Simulation summary

HSE06 (partly with r²SCAN force constants) + T-matrix and Boltzmann transport predicts that an interstitial Zn atom (Zn_i) in GaAs (gallium arsenide) (net charge +1, 1 unpaired e⁻, 1E20 defects/cc, free-carrier scattering omitted) (remark: the same calculation in r2SCAN missed its lab check on dopants that give free carriers; the defect's scattering is probably a little low; leaves out scattering by the defect's spin or reorientation; from a small supercell, whose images affect the defect strongly) has an average defect scattering rate of 0.5 THz phonons from the force-constant difference alone of 0.014 ns⁻¹, an average defect scattering rate of 1 THz phonons from the force-constant difference alone of 0.24 ns⁻¹, an average defect scattering rate of 1.5 THz phonons from the force-constant difference alone of 2.3 ns⁻¹, an average defect scattering rate of 2 THz phonons from the force-constant difference alone of 29 ns⁻¹, an average defect scattering rate of 3 THz phonons from the force-constant difference alone of 30 ns⁻¹ and an average defect scattering rate of 4 THz phonons from the force-constant difference alone of 54 ns⁻¹.

HSE06 (partly with r²SCAN force constants) + T-matrix and Boltzmann transport predicts that C on O's site in wurtzite ZnO [P63mc] (charge +4, C relaxed off the site, like an interstitial beside a vacancy, no free-carrier scattering, 1e20 defects/cm³) (remark: the same calculation in r2SCAN missed its lab check on dopants that give free carriers; the defect's scattering is probably a little low; from a small supercell, whose images affect the defect strongly; rough, as an atom is too loosely held to be harmonic; the force constants are rough) has an average defect scattering rate of 1.5 THz phonons from the force-constant difference alone of 170 ns⁻¹, an average defect scattering rate of 2 THz phonons from the force-constant difference alone of 110 ns⁻¹, an average defect scattering rate of 3 THz phonons from the force-constant difference alone of 180 ns⁻¹ and an average defect scattering rate of 4 THz phonons from the force-constant difference alone of 170 ns⁻¹.

r²SCAN + T-matrix and Boltzmann transport gives Nb substituting for Si (Nb_Si) in 4H-silicon carbide [P63mc] (4H, site Si_k, q = -1, 2S = 2, n_def = 1 × 10²⁰ cm⁻³, no phonon-carrier scattering) (remark: this method missed its lab check on dopants that give free carriers; the defect's scattering is probably a little low; leaves out scattering by the defect's spin or reorientation; rough, as its electronic state depends on the k-points) an average defect scattering rate of 2 THz phonons from the force-constant difference alone of 0.24 ns⁻¹, an average defect scattering rate of 3 THz phonons from the force-constant difference alone of 1.3 ns⁻¹, an average defect scattering rate of 4 THz phonons from the force-constant difference alone of 5.5 ns⁻¹, an average defect scattering rate of 6 THz phonons from the force-constant difference alone of 130 ns⁻¹, an average defect scattering rate of 8 THz phonons from the force-constant difference alone of 130 ns⁻¹ and an average defect scattering rate of 12 THz phonons from the force-constant difference alone of 68 ns⁻¹.

HSE06 (partly with r²SCAN force constants) + T-matrix and Boltzmann transport predicts that an interstitial Zn atom (Zn_i) in α-gallium(III) oxide (charge state +2, free-carrier scattering neglected, defect concentration 1 × 10²⁰ cm⁻³) (remark: the same calculation in r2SCAN missed its lab check on dopants that give free carriers; the defect's scattering is probably a little low) has an average defect scattering rate of 1.5 THz phonons from the force-constant difference alone of 5.7 ns⁻¹, an average defect scattering rate of 2 THz phonons from the force-constant difference alone of 21 ns⁻¹, an average defect scattering rate of 3 THz phonons from the force-constant difference alone of 160 ns⁻¹, an average defect scattering rate of 4 THz phonons from the force-constant difference alone of 150 ns⁻¹, an average defect scattering rate of 6 THz phonons from the force-constant difference alone of 130 ns⁻¹ and an average defect scattering rate of 8 THz phonons from the force-constant difference alone of 210 ns⁻¹.